a fit to the RPA's screening (on r2SCAN's bands) gives AlK2F5 in P4/mmm a range-separation parameter of the model dielectric function of 1.47 Å⁻¹.
a fit to the RPA's screening (on r2SCAN's bands) gives ZrAgRbS3 in Cmcm a range-separation parameter of the model dielectric function of 1.25 Å⁻¹.